Simulation summary

## gas-phase reaction WCl2(OH)4 → WCl(OH)4 + Cl
PBE0-D3(BJ) results
reactant W-Cl distance to the leaving group: 2.403 Å
total Wiberg-Mayer bond order to the leaving ligand: 0.68
relaxed force constant (1/compliance constant) of the scissile bond: 140 N/m
sum of Bader atomic charges over the leaving ligand in the reactant: -0.61 e
vertical electronic dissociation energy (unrelaxed fragments): 376 kJ/mol

## gas-phase reaction WOCl4 → WOCl3 + Cl
PBE0-D3(BJ) results
reactant W-Cl distance to the leaving group: 2.282 Å
total Wiberg-Mayer bond order to the leaving ligand: 0.89
relaxed force constant (1/compliance constant) of the scissile bond: 235 N/m
sum of Bader atomic charges over the leaving ligand in the reactant: -0.48 e
vertical electronic dissociation energy (unrelaxed fragments): 379 kJ/mol

## gas-phase reaction WCl4(NH2)2 → WCl3(NH2)2 + Cl
PBE0-D3(BJ) results
reactant W-Cl distance to the leaving group: 2.307 Å
total Wiberg-Mayer bond order to the leaving ligand: 0.84
relaxed force constant (1/compliance constant) of the scissile bond: 183 N/m
sum of Bader atomic charges over the leaving ligand in the reactant: -0.51 e
vertical electronic dissociation energy (unrelaxed fragments): 379 kJ/mol

## gas-phase reaction WCl(OiPr)5 → W(OiPr)5 + Cl
PBE0-D3(BJ) results
reactant W-Cl distance to the leaving group: 2.466 Å
total Wiberg-Mayer bond order to the leaving ligand: 0.57
relaxed force constant (1/compliance constant) of the scissile bond: 104 N/m
sum of Bader atomic charges over the leaving ligand in the reactant: -0.65 e
vertical electronic dissociation energy (unrelaxed fragments): 456 kJ/mol